Calculations on tetragonal As1 Nb1 O5 (P4/n) with r2SCAN meta-GGA yield a formation energy of -2.11 eV per atom. Calculations on cubic V2ReTc intermetallic (Fm-3m) with r2SCAN meta-GGA yield a formation energy of -0.44 eV per atom.